the aqueous oxidation of the Ge-H bond of GeH2(GeH3)-H (a cluster model of germanium) by H2O2 with HF (3 further explicit waters, etchant at 1 mol/L, its parts already together, one-step oxidation) was studied in ωB97M-V/C-PCM//B3LYP-D4 (remark: this method missed its lab check; B3LYP-D4 and ωB97M-V disagree, so the saddle may be misplaced; probably too high, as this functional overestimates saddles with a long O-O bond; ωB97M-V's barriers for Ge and SiGe are far above those from measured etch rates), where its Gibbs free energy of activation ΔG‡ at 25 °C for the greatest climb from the reactants or any previously reached minimum equals 167.0 kJ mol⁻¹ and its log10 of the pseudo-first-order Eyring rate constant per bond in s⁻¹ at 25 °C and 1 mol/L preassociated etchant equals -16.5.

Ge-Ge bond cleavage by F⁻ in the germanium cluster model GeH2(GeH3)-GeH3 in water (1 further explicit water, etchant at 1 mol/L, an alternative to the lowest path found, direct path with no adduct) was studied in r2SCAN-D4/SMD//B3LYP-D4 (remark: this method missed its lab check; rough, as a constrained structure stands in for a saddle; with so few waters the barrier may be far off; ωB97M-V's barriers for Ge and SiGe are far above those from measured etch rates), where its Gibbs free energy of activation ΔG‡ at 25 °C for the greatest climb from the reactants or any previously reached minimum equals 109.9 kJ mol⁻¹.